Crystal, Case, Theory, Remark, Result
adsorbate-free wurtzite ZnO(10-10), "reaction Zn(HCOO)* + HCOOH(g) → Zn(HCOO)2* + H* (on O) at a top Zn atom (originally bonded to 3 O), surface area of 1.34 nm² per cell", HSE06-D3(BJ)//r2SCAN+rVV10, not checked against measurements; a state may be metastable, reaction energy of ligand uptake -1.62 eV
gas-phase reaction ZnCl(NMe2) → ZnHCl + MeN=CH2, -, CCSD(T)//PBE0-D3(BJ), not checked against measurements, enthalpy change of the reaction at 298 K 94.5 kJ/mol
adsorbate-free Mo(110), "surface Mo atom (bonded to H and 10 Mo; level with the adsorbate-free surface's top heavy atom; one of 2 alike) beside the adsorbed product of the step NMe2* → MeN=CH2* + H* (earlier: NMe2 is adsorbed alone), adsorption density 0.89 nm⁻²", RPBE ΔSCF on r2SCAN+rVV10 geometries, "its lab check passed, but had no case like this; the product may have lower forms", Mo 3d5/2 core-level binding energy relative to E_F (calibrated against one experimental peak) 227.73 eV; Mo 3d5/2 binding energy shift relative to the substrate peak -0.17 eV
Si (silicon), "F–Pt defect pair (F_i–Pt_Si), charge 0, spin 1/2, about Cs symmetry, nucleus: Si with 4 Si at 2.36 Å, 5.93 Å from the atom with the most spin, mean of 2 alike", HSE06, sensitive to the k-mesh; the isotropic part lacks core polarization, isotropic HFCC of ²⁹Si -29.6 MHz; ²⁹Si anisotropic hyperfine parameter b (with A∥ = a + 2b) -4.21 MHz
gaseous MoO2(SiH2I)I, -, ωB97X-D3(BJ), "a species has a lower, rearranged form", dipole moment 5.11 D
gaseous CoF(OH)⁺, cation of: fluoro(hydroxo)cobalt, ωB97M-V//ωB97X-D3(BJ), -, multiplicity of the most stable spin state 5
"Hf0.5Zr0.5O2 with the monoclinic P21/c structure, Ga acceptors on 6.25% of the cation sublattice, O-site vacancies (1.56%) providing charge compensation", "coherent with the (001) plane of the polar phase at -3% biaxial strain, in its own most stable orientation, one SQS supercell (Hf15Zr15Ga2O63)", LDA, not checked against measurements, pseudocubic short-axis length 4.836 angstrom; intermediate edge length of the pseudocubic cell 5.030 angstrom; pseudocubic long-axis length 5.350 angstrom
hydroxylated monoclinic HfO2(-111) with 2.3×10¹⁴ cm⁻² terminal and 2.3×10¹⁴ cm⁻² bridging OH groups, "reaction O-H* + Si(nPr)(OMe)3 → O-Si(nPr)(OMe)2* + MeOH (first ligand exchange), A = 1.31 nm² per surface cell", ωB97M-V//r2SCAN+rVV10, not checked against measurements, "adsorption energy of the reactant before it reacts (negative values mean binding) -2.34 eV; E_rxn (separated products vs. separated reactants) -1.79 eV; reaction energy from separated reactants to separated products, best site found -2.08 eV; reaction energy excluding product desorption (separated reactants to adsorbed products) -3.01 eV; desorption energy E_des (gaseous product) 1.22 eV"
the reaction Ru(cymene)(chd)(g) + 16 NH3(g) → Ru(s) + 16 HCN(g) + 27 H2(g), "chd: 1,3-cyclohexadiene, cymene: p-cymene", ωB97M-V with measured sublimation enthalpies, this method missed its lab check, ΔH_298K for the reaction 29.92 eV
a free-standing (001) film of 10 cation layers cut from brookite (Pbca) TiO2, "indexed on a 9.2 × 5.4 × 5.1 Å cell, bare", PBEsol on r2SCAN+rVV10 geometries, not checked against measurements; these methods wrongly put other TiO2 phases below rutile, ΔE vs. bulk rutile (P42/mnm) 118.5 meV per cation; energy of the bulk counterpart above bulk rutile (P42/mnm) -41.9 meV per cation
gaseous CMe4, name: neopentane, binary-encounter-Bethe (BEB) theory on Hartree-Fock orbitals with an ωB97M-V threshold, not checked against measurements, electron-impact TICS at 12 eV 0.267 Å²; electron-impact TICS at 15 eV 1.41 Å²; electron-impact TICS at 20 eV 4.54 Å²; electron-impact TICS at 30 eV 9.25 Å²; electron-impact TICS at 50 eV 13.2 Å²; electron-impact TICS at 70 eV 14.0 Å²
an isolated pair of neutral Ne and Zn atoms, "lowest electronic state found, head-on collision, by centre-of-mass energy", scalar-relativistic MP2, not checked against measurements, distance of closest approach at 1000 eV 0.4182 angstrom; distance of closest approach at 3000 eV 0.2743 angstrom
initially clean β-Si3N4(10-10) surface after adsorption of 6.8 HF molecules per nm², "removal of one surface atom as NH3(g), surface area of 1.32 nm² per cell", HSE06//r2SCAN+rVV10, "not checked against measurements; a rebuilt layer, which a real surface needn't reach; an upper bound", "ΔE_removal at the most favorable site found, with any ligands drawn from the surface 0.39 eV"
two-atom system of uncharged Y and Tc in free space, "lowest-energy state found, zero impact parameter, as a function of c.m. collision energy", scalar-relativistic r2SCAN, not checked against measurements, distance of closest approach at 1000 eV 0.661 angstrom; distance of closest approach at 3000 eV 0.4701 angstrom
dissociation of adsorbed Al(N(CH3)2)3F into adsorbed Al(N(CH3)2)3 and F on Al-terminated Al3Ti(110), -, optB88-vdW//rev-vdW-DF2, the same calculation in rev-vdW-DF2 missed its lab check, "forward barrier E_a,fwd, referenced to the adsorbed reactant 0.62 eV"
"Ir(111), with a quarter layer of O in fcc hollows (2×2)", "C atom (in CH3; bonded to 3 H, and to O of the surface) of reacted SiMe3(NMe2) (split into C4H12NSi (on Ir and O) and CH3 (on O)), coverage 0.98 per nm²", r2SCAN on r2SCAN+rVV10 geometries, other products may be lower, Bader atomic charge q(C) in the electronic ground state 0.40 e; Bader charge of C with the core hole (hole charge included) -0.64 e; Bader electrons gained by the adsorbate upon core-hole creation (overestimates the charge transfer) 0.81
AlN (aluminum nitride), "N on the Al site (NAl), most stable configuration of each charge state", HSE06, not checked against measurements, "Fermi level above E_V at which the stable charge state changes between +1 and 0, for a hydrostatic volume change of -1.5% 2.219 eV; Fermi level above E_V at which the stable charge state changes between +1 and 0, for a hydrostatic volume change of +1.5% 2.226 eV; (+1/0) charge transition level above the VBM at -2% biaxial strain in the (001) plane 2.383 eV; (+1/0) charge transition level above the VBM at +2% biaxial strain in the (001) plane 2.103 eV; (+1/0) charge transition level above the VBM at -1% strain under uniaxial stress along [100], most favorable defect orientation 2.244 eV; (+1/0) charge transition level above the VBM at +1% strain under uniaxial stress along [100], most favorable defect orientation 2.192 eV"
(101)-oriented α-cristobalite SiO2 with a single-silanol surface concentration of 4.9 × 10¹⁴ cm⁻², "Hf atom (in Cl2HHfS; bonded to 2 Cl and S, and to 2 O of the surface) of the adsorbed product of the step O-HfCl3* + H2S → O-HfCl2(SH)* + HCl (earlier: HfCl4 binds at O-H and loses Cl as HCl), adsorption density 0.61 nm⁻²", r2SCAN ΔSCF on r2SCAN+rVV10 geometries, "its lab check passed, but had no case like this; its calibration, in a metal, may not carry over; the product may have lower forms; less sure for a transition metal in a compound", Hf 4f7/2 core-electron binding energy (CEBE) from the adsorbate-free substrate's vacuum level on a scale anchored to one measured line 22.98 eV
"hydrogen-covered Si(001)-(2×1) surface, apart from the reaction site, with one germanium atom directly underneath that site", "reaction Si2H6(g) → SiH3* + SiH3* (dissociative adsorption) at the two atoms of one dimer (bare Si and bare Si), A = 2.36 nm² per surface cell", transition-state theory on HSE06-D3(BJ)//r2SCAN+rVV10, r2SCAN+rVV10 missed its lab check on barriers, "log₁₀ of the first-order rate constant for reaction from the adsorbed state, in s⁻¹, at 800 °C 10.4; log₁₀ of the first-order rate constant for reaction from the adsorbed state, in s⁻¹, at 1000 °C 10.7"
HF-mediated Ge–O cleavage of Ge(OH)2F-OSiH3 in water (cluster model for the oxide of SiGe), "1 M etchant, 3 more waters treated explicitly, associative channel", ωB97M-V/C-PCM//B3LYP-D4, this method missed its lab check, "complexation free energy at 25 °C (reactant complex minus separated reactants) 30.1 kJ/mol; activation free energy ΔG‡ from the isolated reactants to TS1 at 25 °C (H transfer with formation of the Ge-F bond) 26.3 kJ/mol; relative Gibbs energy of intermediate 1 (adduct, 25 °C, separated reactants = 0) 4.8 kJ/mol; G(TS2) − G(separated reactants) for the Ge–O bond-forming and H-transfer step at 25 °C 17.2 kJ/mol; Gibbs free energy of the second intermediate (adduct) relative to the separated reactants at 25 °C 1.6 kJ/mol; Int3 adduct free energy vs. free reactants (25 °C) 33.6 kJ/mol"
Cl on O's site in amorphous InGaZnO4, "at an O site originally bonded to Ga at 1.82 Å, In at 2.10 Å, In at 2.11 Å, Fermi level at the conduction band minimum, against ½Cl2 and ½O2", HSE06 (relaxed in HSE06), a learned potential made the glass; not checked against measurements; one site in one model, "E_form, charge state +1 1.20 eV; E_form, charge state -1 2.63 eV"
clean tungsten (110) surface, "WCl5 adsorbed on a full inhibitor layer of aniline (bound by aniline → C6H6N* + ½ H2; 2.0 per nm²), 1.48 nm² supercell, gas pressure 10 Pa", transition-state theory on optB88-vdW//r2SCAN+rVV10, "not checked against measurements; the inhibitors move aside, over an unknown barrier; with estimated vibrations", "common logarithm of the fraction of sites occupied by the intact molecule at equilibrium at 400 °C, disregarding reactions 0.0"
Si–N bond cleavage in Si(NH2)3-NHBH2 (a cluster model of SiBN) by H3PO4 in aqueous solution, "1 M etchant, 3 more waters treated explicitly, associative channel", ωB97M-V/SMD//B3LYP-D4, this method missed its lab check, ΔG of the product complex vs. separated reactants (25 °C) -47.3 kJ/mol
"MeCHO adsorbed on hydroxylated α-Al2O3(0001), with 15.3 bridging OH per nm²", "molecular adsorbate, areal density 0.73 nm⁻²", r2SCAN+rVV10, -, net atoms-in-molecules (Bader) charge on the adsorbate -0.02 e; adsorption-induced vacuum level shift -0.01 eV
N on O's site in amorphous In-Ga-Zn oxide (In:Ga:Zn = 4:2:3), "at an O site originally bonded to Ga at 1.85 Å, In at 2.09 Å, In at 2.14 Å, Fermi level at the conduction band minimum, against ½N2 and ½O2", HISS, "a learned potential made the glass; not checked against measurements, and a related check on crystals missed; a single hole may be bound too weakly; one site in one model", "E_form, charge state 0 4.69 eV"
"TiO2:Bi (rutile, 2 Bi_Ti + 1 V_O in 8 f.u.)", "lowest-energy configuration in the search, zero-stress geometry, symmetry Cm, a ≤ b along the parent rutile axes", PBEsol on r2SCAN+rVV10 geometries, not checked against measurements, average BEC of Ti along a 5.06 e; average Born effective charge of Ti along the b axis 5.06 e; average dynamical effective charge of titanium in the c direction 6.37 e; average BEC of Bi along a 4.83 e; average Born effective charge of Bi along the b axis 4.83 e; average dynamical effective charge of bismuth in the c direction 5.05 e
gaseous Ir(NMe2)2⁻, anion of: bis(dimethylamido)iridium, ωB97M-V//ωB97X-D3(BJ), -, multiplicity of the most stable spin state 1
gas-phase reaction PMe2(hmds) → PMe2 + hmds, hmds: bis(trimethylsilyl)amido, r2SCAN-D4//PBE0-D3(BJ), not checked against measurements, bond dissociation enthalpy (BDE) at 298 K 306.2 kJ/mol
the reaction AlH(CH3)2* → AlH(CH3)* + CH3* on Al/Rh-terminated RhAl(110), -, harmonic transition-state theory on optB88-vdW//rev-vdW-DF2, "the same calculation in rev-vdW-DF2 missed its lab check on barriers; only an estimate, as no saddle converged", reactive sticking coefficient at 300 °C (log10) 0.0
a-In-Zn-O (cation ratio In:Zn = 1:1), "Zn atom (bonded to 4 O; 3.51 Å from the defect) at interstitial H (charge -1; as H on metal; nearest metals Zn at 1.7 Å, In at 1.8 Å, In at 3.1 Å, Zn at 3.1 Å and In at 3.3 Å)", r2SCAN, "not checked against measurements; a learned potential made the glass; usually not the lowest form at this charge; includes a lasting rearrangement of the glass; without the cell's charged background, about 0.2 eV higher per unit of positive charge; with the core hole its sign may differ", initial-state Zn 1s core-level binding energy shift relative to the Zn average in the defect-free film 0.04 eV; initial-state ΔBE(Zn 1s) vs. the same atom without the defect -0.05 eV
bare TiN(100), "chlorotrimethylsilane adsorbed, 1.16 nm² cell", rev-vdW-DF2//r2SCAN+rVV10, not checked against measurements; its electronic state is in doubt, "molecular E_ads, negative for exothermic adsorption -0.57 eV"
La-doped wurtzite Al0.75Sc0.25N with La on 16.7% of cation sites, "(0001) film, -1% epitaxial strain, one Al28Sc12La8N48 SQS supercell", r2SCAN+rVV10, -, ECN of N 3.4; mean bond distance of N to its bonded neighbours 1.964 angstrom